CaHfN2 (space group R-3m), at 600 K / r2SCAN / phonon thermal conductivity (κ$_{ph}$): 6.6 W/mK / phonon thermal conductivity of the isotopically pure crystal: 6.7 W/mK / lattice contribution to the thermal conductivity with 100 nm grains: 5.0 W/mK / lattice thermal diffusivity: 2.2 mm²/s / constant-volume volumetric heat capacity ρc_v: 2.99 MJ/(m³ K) / heat-capacity-weighted relative anharmonic linewidth (% of phonon frequency): 5.0
monoclinic MgTeO$_4$ (space group No. 14), T/K = 600 / r2SCAN / phonon thermal conductivity (κ$_{ph}$): 8.5 W/mK / phonon thermal conductivity of the isotopically pure crystal: 8.6 W/mK / lattice contribution to the thermal conductivity with 100 nm grains: 6.4 W/mK / lattice thermal diffusivity: 2.5 mm²/s / constant-volume volumetric heat capacity ρc_v: 3.37 MJ/(m³ K) / heat-capacity-weighted relative anharmonic linewidth (% of phonon frequency): 2.2
MgAlBO4 (space group Pnma), at 300 K / r2SCAN / lattice thermal conductivity (κ$_l$) along [100]: 12 W/mK / LTC along the b-axis: 22 W/mK / lattice thermal conductivity along the c axis: 23 W/mK
rhombohedral Al$_2$Ti$_5$C$_3$ (space group No. 166), T/K = 600 / r2SCAN (remark: metallic, and in good metals electrons carry most of the heat; by r2SCAN, their part is 46 W/(m K) at 300 K; the lattice part leaves out scattering by electrons, so may be too high) / phonon thermal conductivity (κ$_{ph}$): 12 W/mK / phonon thermal conductivity of the isotopically pure crystal: 13 W/mK / lattice contribution to the thermal conductivity with 100 nm grains: 9.4 W/mK / lattice thermal diffusivity: 4.2 mm²/s / constant-volume volumetric heat capacity ρc_v: 2.91 MJ/(m³ K) / heat-capacity-weighted relative anharmonic linewidth (% of phonon frequency): 1.2
orthorhombic Y$_2$SrSe$_4$ (space group No. 63), T/K = 600 / r2SCAN+rVV10 / phonon thermal conductivity (κ$_{ph}$): 1.1 W/mK / phonon thermal conductivity of the isotopically pure crystal: 1.1 W/mK / lattice contribution to the thermal conductivity with 100 nm grains: 0.95 W/mK / lattice thermal diffusivity: 0.73 mm²/s / constant-volume volumetric heat capacity ρc_v: 1.48 MJ/(m³ K) / heat-capacity-weighted relative anharmonic linewidth (% of phonon frequency): 5.3
trigonal vanadium hemicarbide (space group No. 164), T/K = 600 / r2SCAN (remark: metallic, and in good metals electrons carry most of the heat; by r2SCAN, their part is 30 W/(m K) at 300 K; the lattice part leaves out scattering by electrons, so may be too high) / lattice thermal conductivity (κ$_l$) along [100]: 80 W/mK / LTC along the b-axis: 80 W/mK / lattice thermal conductivity along the c axis: 27 W/mK
Mg6Sn2Si (space group Immm), at 300 K / r2SCAN / phonon thermal conductivity (κ$_{ph}$): 4.8 W/mK / phonon thermal conductivity of the isotopically pure crystal: 5.0 W/mK / lattice contribution to the thermal conductivity with 100 nm grains: 3.0 W/mK / lattice thermal diffusivity: 3.0 mm²/s / constant-volume volumetric heat capacity ρc_v: 1.59 MJ/(m³ K) / heat-capacity-weighted relative anharmonic linewidth (% of phonon frequency): 1.4
Sm2(CN2)3 (space group C2/m), at 300 K / r2SCAN / lattice thermal conductivity (κ$_l$) along [100]: 5.7 W/mK / LTC along the b-axis: 6.9 W/mK / lattice thermal conductivity along the c axis: 11 W/mK
cubic Ba$_4$NaSb$_3$O$_{12}$ (space group No. 229), T/K = 600 / r2SCAN / phonon thermal conductivity (κ$_{ph}$): 1.9 W/mK / phonon thermal conductivity of the isotopically pure crystal: 1.9 W/mK / lattice contribution to the thermal conductivity with 100 nm grains: 1.7 W/mK / lattice thermal diffusivity: 0.70 mm²/s / constant-volume volumetric heat capacity ρc_v: 2.73 MJ/(m³ K) / heat-capacity-weighted relative anharmonic linewidth (% of phonon frequency): 6.1
rhombohedral BeK$_2$Rb$_2$As$_2$ (space group No. 166), T/K = 300 / r2SCAN+rVV10 / lattice thermal conductivity (κ$_l$) along [100]: 1.1 W/mK / LTC along the b-axis: 1.1 W/mK / lattice thermal conductivity along the c axis: 1.0 W/mK
AgScSe2 (space group P212121), at 300 K / r2SCAN / phonon thermal conductivity (κ$_{ph}$): 0.80 W/mK / phonon thermal conductivity of the isotopically pure crystal: 0.80 W/mK / lattice contribution to the thermal conductivity with 100 nm grains: 0.71 W/mK / lattice thermal diffusivity: 0.45 mm²/s / constant-volume volumetric heat capacity ρc_v: 1.78 MJ/(m³ K) / heat-capacity-weighted relative anharmonic linewidth (% of phonon frequency): 7.7
triclinic Cu$_2$PO$_4$ (space group No. 2), T/K = 300 / r2SCAN / lattice thermal conductivity (κ$_l$) along [100]: 2.3 W/mK / LTC along the b-axis: 1.1 W/mK / lattice thermal conductivity along the c axis: 1.2 W/mK
monoclinic Zr$_2$O$_9$As$_2$ (space group No. 12), T/K = 600 / r2SCAN / phonon thermal conductivity (κ$_{ph}$): 1.8 W/mK / phonon thermal conductivity of the isotopically pure crystal: 1.8 W/mK / lattice contribution to the thermal conductivity with 100 nm grains: 1.7 W/mK / lattice thermal diffusivity: 0.70 mm²/s / constant-volume volumetric heat capacity ρc_v: 2.61 MJ/(m³ K) / heat-capacity-weighted relative anharmonic linewidth (% of phonon frequency): 6.1
orthorhombic BaSbO$_2$Cl (space group No. 63), T/K = 600 / r2SCAN / phonon thermal conductivity (κ$_{ph}$): 2.1 W/mK / phonon thermal conductivity of the isotopically pure crystal: 2.1 W/mK / lattice contribution to the thermal conductivity with 100 nm grains: 1.8 W/mK / lattice thermal diffusivity: 1.1 mm²/s / constant-volume volumetric heat capacity ρc_v: 1.89 MJ/(m³ K) / heat-capacity-weighted relative anharmonic linewidth (% of phonon frequency): 5.8
monoclinic Ti$_2$In$_2$O$_7$ (space group No. 12), T/K = 600 / r2SCAN / lattice thermal conductivity (κ$_l$) along [100]: 3.4 W/mK / LTC along the b-axis: 3.0 W/mK / lattice thermal conductivity along the c axis: 3.1 W/mK
GeSb (space group C2/m), at 300 K / r2SCAN+rVV10 / phonon thermal conductivity (κ$_{ph}$): 7.0 W/mK / phonon thermal conductivity of the isotopically pure crystal: 7.2 W/mK / lattice contribution to the thermal conductivity with 100 nm grains: 3.8 W/mK / lattice thermal diffusivity: 5.0 mm²/s / constant-volume volumetric heat capacity ρc_v: 1.40 MJ/(m³ K) / heat-capacity-weighted relative anharmonic linewidth (% of phonon frequency): 0.66
tetragonal MnCoMg$_{14}$O$_{16}$ (space group No. 123), T/K = 600 / r2SCAN+U / lattice thermal conductivity (κ$_l$) along [100]: 13 W/mK / LTC along the b-axis: 13 W/mK / lattice thermal conductivity along the c axis: 13 W/mK
Co$_7$Nb$_6$ mu phase, T/K = 300 / r2SCAN (remark: metallic, and in good metals electrons carry most of the heat; the lattice part leaves out scattering by electrons, so may be too high) / phonon thermal conductivity (κ$_{ph}$): 11 W/mK / phonon thermal conductivity of the isotopically pure crystal: 11 W/mK / lattice contribution to the thermal conductivity with 100 nm grains: 7.2 W/mK / lattice thermal diffusivity: 3.9 mm²/s / constant-volume volumetric heat capacity ρc_v: 2.80 MJ/(m³ K) / heat-capacity-weighted relative anharmonic linewidth (% of phonon frequency): 0.50
trigonal AlPtLaO$_6$ (space group No. 149), T/K = 600 / r2SCAN / phonon thermal conductivity (κ$_{ph}$): 2.1 W/mK / phonon thermal conductivity of the isotopically pure crystal: 2.1 W/mK / lattice contribution to the thermal conductivity with 100 nm grains: 1.8 W/mK / lattice thermal diffusivity: 0.70 mm²/s / constant-volume volumetric heat capacity ρc_v: 2.95 MJ/(m³ K) / heat-capacity-weighted relative anharmonic linewidth (% of phonon frequency): 3.7
ferroelectric orthorhombic hafnium dioxide, T/K = 300 / r2SCAN / lattice thermal conductivity (κ$_l$) along [100]: 10 W/mK / LTC along the b-axis: 10 W/mK / lattice thermal conductivity along the c axis: 12 W/mK; vs observed: HfO2 (phase not stated): thermal conductivity 1.14 W/(m K) (298 to 698 K), thermal conductivity 1.67 W/(m K) (311 K)
β-CrPO4 (space group Cmcm), at 300 K / r2SCAN+U / phonon thermal conductivity (κ$_{ph}$): 33 W/mK / phonon thermal conductivity of the isotopically pure crystal: 34 W/mK / lattice contribution to the thermal conductivity with 100 nm grains: 18 W/mK / lattice thermal diffusivity: 13 mm²/s / constant-volume volumetric heat capacity ρc_v: 2.52 MJ/(m³ K) / heat-capacity-weighted relative anharmonic linewidth (% of phonon frequency): 0.66
Ag6TaNbS8 (space group P-4m2), at 300 K / r2SCAN+rVV10 / lattice thermal conductivity (κ$_l$) along [100]: 1.5 W/mK / LTC along the b-axis: 1.5 W/mK / lattice thermal conductivity along the c axis: 1.5 W/mK
cubic Ga$_2$Cu$_3$CaSb$_2$O$_{12}$ (space group No. 201), T/K = 300 / r2SCAN / phonon thermal conductivity (κ$_{ph}$): 8.7 W/mK / phonon thermal conductivity of the isotopically pure crystal: 8.8 W/mK / lattice contribution to the thermal conductivity with 100 nm grains: 5.5 W/mK / lattice thermal diffusivity: 2.9 mm²/s / constant-volume volumetric heat capacity ρc_v: 3.04 MJ/(m³ K) / heat-capacity-weighted relative anharmonic linewidth (% of phonon frequency): 1.5
tetragonal Bi$_2$GdO$_4$I (space group No. 123), T/K = 600 / r2SCAN / phonon thermal conductivity (κ$_{ph}$): 2.7 W/mK / phonon thermal conductivity of the isotopically pure crystal: 2.7 W/mK / lattice contribution to the thermal conductivity with 100 nm grains: 2.3 W/mK / lattice thermal diffusivity: 1.3 mm²/s / constant-volume volumetric heat capacity ρc_v: 2.12 MJ/(m³ K) / heat-capacity-weighted relative anharmonic linewidth (% of phonon frequency): 7.1